Calculations on Cd3ZnS3Se (space group P3m1) with PET-OMAD-S+D3(BJ) (machine-learned potential) yield an E_f of -0.63 eV atom⁻¹.

With PET-OMat-S (machine-learned potential), we obtain for Hf3Rh (space group Fm-3m) an E_f of -0.18 eV atom⁻¹.

Calculations on LaSeCl (space group F-43m) with PBEsol yield an E_f of -2.18 eV atom⁻¹.

Calculations on CdInPTe (space group R3m) with PBEsol yield an E_f of -0.23 eV atom⁻¹.

Calculations on Hf3Rh2Cu (space group P4/mmm) with MS-PBEl yield an E_f of -0.66 eV atom⁻¹.

With r2SCAN, we obtain for Cu2ZnSiO4 (space group C2/m) an E_f of -1.61 eV atom⁻¹.

With r2SCAN, we obtain for Ti4GaGeN2 (space group P-6m2) an E_f of -1.32 eV atom⁻¹.

With r2SCAN, we obtain for BaYZn (space group P4/mmm) an E_f of -0.07 eV atom⁻¹.

Calculations on In3PSb2 (space group Pmm2) with HSE06 (remark: doubtful: it includes the strain energy of another functional's geometry) yield an E_f of -0.23 eV atom⁻¹.

Calculations on ordered In0.5Ga0.5Se (space group P-1) with PBEsol yield an E_f of -0.45 eV atom⁻¹.

With SOGGA, we obtain for Mg2Sn3S3Se2 (space group R-3m) an E_f of -0.75 eV atom⁻¹.

With HSE06, we obtain for Ga3BiSe4Te2 (space group Cm) (remark: doubtful: it includes the strain energy of another functional's geometry) an E_f of -0.43 eV atom⁻¹.

With r2SCAN, we obtain for YAlC (space group Cmcm) an E_f of -0.56 eV atom⁻¹.

As measured, Li2HfO3 (monoclinic, C2/c) has a formation enthalpy of -1774 kJ/mol (298 K). With HSE06, we obtain for Li2HfO3 (space group Cmmm) (remark: doubtful: two programs disagree under PBEsol) an E_f of -2.88 eV atom⁻¹.

With LDA, we obtain for HfIr2Zn (space group Fm-3m) an E_f of -0.81 eV atom⁻¹.

Calculations on CsLaS2 (space group R-3m) with vdW-DF2 yield an E_f of -2.29 eV atom⁻¹.

With PBEsol, we obtain for Sr2PtCuAs2 (space group P-6m2) an E_f of -0.91 eV atom⁻¹.

Calculations on ordered Sn0.2Si0.8C (space group I-4m2) with optB88-vdW (remark: doubtful: it includes the strain energy of another functional's geometry) yield an E_f of 0.01 eV atom⁻¹.

With LDA, we obtain for InTaO4 (space group I4_1/a) (remark: doubtful: it includes the strain energy of another functional's geometry) an E_f of -2.63 eV atom⁻¹.

With HSE06, we obtain for ReSTe (space group F-43m) an E_f of -0.48 eV atom⁻¹.

Calculations on Ba2CaMgC4O12 (space group Pm) with PBEsol yield an E_f of -2.27 eV atom⁻¹.

Calculations on Mo2Ru (space group Fd-3m) with MACE-MPA-0 (machine-learned potential) yield an E_f of 0.34 eV atom⁻¹.

With WC, we obtain for Mg2PtAg (space group P4/mmm) an E_f of -0.57 eV atom⁻¹.

Calculations on Sn3PtS4Se2Te2 (space group Cm) with rVV10 yield an E_f of -0.34 eV atom⁻¹.

With r2SCAN, we obtain for BaSr4Ca (space group P4/mmm) an E_f of 0.01 eV atom⁻¹.

With PBEsol, we obtain for ScTiSnN (space group P-6m2) an E_f of -1.31 eV atom⁻¹.

Calculations on BeAg2SnTe4 (space group I-42m) with r2SCAN yield an E_f of -0.21 eV atom⁻¹.

Calculations on TiMo2Ga (space group P4/mmm) with PET-OMat-S (machine-learned potential) yield an E_f of -0.16 eV atom⁻¹.

With HSE06, we obtain for SnHg3ZnS5 (space group R3m) an E_f of -0.33 eV atom⁻¹.

With PBEsol, we obtain for Ta3NbC2N2 (space group Pmm2) an E_f of -0.80 eV atom⁻¹.

Calculations on BaAg2GaGe (space group I4mm) with r2SCAN yield an E_f of -0.35 eV atom⁻¹.

Calculations on Nb6VAl (space group Pm-3) with HSE06 (remark: doubtful: it includes the strain energy of another functional's geometry) yield an E_f of -0.13 eV atom⁻¹.